First-principles data

## TlCoMnCl6 in P1
r2SCAN+U+rVV10 results
electron effective mass: 2.10 m_e

## TlBiCdTe3 in P21/m
r2SCAN+rVV10 results
formation energy: -0.37 eV/atom